DFT results

| compound | system | method | remark | result |
|---|---|---|---|---|
| gaseous InH3(C2H4) | name: (ethylene)trihydridoindium | ωB97M-V without VV10//ωB97X-D3(BJ) | not checked against measurements | mean static electronic polarizability 10.3 Å³ |
| amorphous indium zinc oxide with an atomic In:Zn ratio of 1:2 | O atom (bonded to 1 In and 3 Zn; 3.42 Å from the defect) at an O vacancy holding two H (charge 0; as two H on metals; the missing O was bonded to 4 In; nearest metals In at 2.3 Å, In at 2.6 Å, In at 2.6 Å, In at 2.8 Å and Zn at 3.0 Å) | r2SCAN meta-GGA | not checked against measurements; a learned potential made the glass; with the core hole its sign may differ | initial-state O 1s binding-energy shift (relative to its element's mean in the defect-free film) -0.08 eV; initial-state O 1s binding-energy shift (relative to the same atom without the defect) -0.01 eV |